Calculated properties

At the an independent-particle absorption spectrum (r2SCAN+D4, shifted to HSE06's gap) level, WS2 [R-3m] (gap: HSE06, wavelength: 589, thickness: 500) shows a calculated absorption onset offset E_onset − Eg of 0.51 eV and a variation of the optical absorption onset with polarisation of 0.79 eV.